{"formula": "monoclinic Ba2ZnO3(001) covered by cubic ScSe(100)", "xc": "r2SCAN+rVV10 with HSE06 band edges", "remark": "this method failed a lab check: a barrier's change between two metals on one substrate", "electron barrier [eV]": 0.474, "hole barrier [eV]": 4.00}
{"formula": "I-42d SiO2(110) on C2/c BiVO4(010)", "xc": "r2SCAN+rVV10", "work of separation [J/m²]": 2.25, "shortest distance across [Å]": 1.68, "interface dipole [eV]": 1.46}
{"formula": "La3 Pb1", "sg": "Pm-3m", "xc": "r2SCAN meta-GGA", "formation energy [eV per atom]": -0.5}
{"formula": "tetragonal LaOF(101)/cubic GaAs(111)B interface, lattice match 2", "xc": "r2SCAN+rVV10", "work of separation [J/m²]": 0.874, "shortest distance across [Å]": 1.82, "interface dipole [eV]": -1.23}
{"formula": "face-centered cubic Pt(100)/hexagonal CdS(10-10) interface, lattice match 4", "xc": "r2SCAN+rVV10", "remark": "this method failed a lab check: work of separation", "work of separation [J/m²]": 1.83}
{"formula": "hexagonal InN(11-20)/hexagonal MoS2(0001) interface", "xc": "r2SCAN+rVV10", "work of separation [J/m²]": 0.472, "shortest distance across [Å]": 2.87, "interface dipole [eV]": 0.276}
{"formula": "zinc-blende BN(110) on top of hexagonal GaN(11-20)", "xc": "r2SCAN+rVV10 with HSE06 band edges", "valence offset (film less substrate) [eV]": -0.875, "conduction offset (film less substrate) [eV]": 1.72}
{"formula": "Pmn21 Cu2CdSiSe4(010) on I4/mmm Sr4P2O(110)", "xc": "r2SCAN+rVV10", "work of separation [J/m²]": 0.375, "shortest distance across [Å]": 3.28, "interface dipole [eV]": 1.62}
{"formula": "2D heterostructure WSTe/SnS", "xc": "r2SCAN+rVV10", "binding energy [meV/Å²]": 19.1, "spacing [Å]": 3.63, "interface dipole [eV]": -0.112}
{"formula": "bct In(001)/Fe2P-type Pd2Si(0001) interface, lattice match 4", "xc": "r2SCAN+rVV10", "work of separation [J/m²]": 2.12, "shortest distance across [Å]": 2.63, "contact potential [eV]": -0.581}
{"formula": "Pt(111) on top of baddeleyite-type ZrO2(−111)", "xc": "r2SCAN+rVV10", "spacing [Å]": 1.64}
{"formula": "tetragonal AlGaAs2(100) [zincblende (110)] on top of tetragonal GeO2(110)", "xc": "r2SCAN+rVV10 with HSE06 band edges", "valence offset (film less substrate) [eV]": 2.57, "conduction offset (film less substrate) [eV]": 0.568}
{"formula": "Al6 Nb1 Zr1", "sg": "P4/mmm", "xc": "r2SCAN, harmonic", "lowest optical phonon at Γ (negative if imaginary) by r2SCAN [cm⁻¹]": 147, "highest phonon at Γ without the LO shift by r2SCAN [cm⁻¹]": 368, "lowest phonon among the waves that double the cell (negative if imaginary) by r2SCAN [cm⁻¹]": 89, "most imaginary phonon (negative, or 0 if there is none) by r2SCAN [cm⁻¹]": 0, "top of the phonon spectrum by r2SCAN [cm⁻¹]": 377, "mean phonon frequency by r2SCAN [cm⁻¹]": 250}
{"formula": "Fd-3m La2Hf2O7(110) on F-43m AlP(110)", "xc": "r2SCAN+rVV10", "work of separation [J/m²]": 1.18, "shortest distance across [Å]": 1.78, "interface dipole [eV]": -1.77}
{"formula": "α-Ga(001)/α-CaF2(111) interface", "xc": "r2SCAN+rVV10", "shortest distance across [Å]": 2.20, "interface dipole [eV]": 0.689}
{"formula": "GaP(100) with a Zr overlayer", "xc": "r2SCAN with HSE06 band edges", "remark": "this method failed a lab check: a barrier's change between two contacts on one III–V crystal; this method failed a lab check: a barrier's change between two nitrides or other such compounds on Si or Ge", "electron barrier [eV]": 0.866, "hole barrier [eV]": 1.37}